First-principles data

| crystal | space group | method | result |
|---|---|---|---|
| tetragonal Y2RuAg | P4/mmm, tetragonal | r2SCAN | volume 21.4 Å3/atom |
| monoclinic RbBaAsS4 | P2_1/m, monoclinic | r2SCAN+rVV10 | minimum As–S interatomic distance 2.15 angstrom; minimum Ba–S interatomic distance 3.13 angstrom; minimum Rb–S interatomic distance 3.39 angstrom |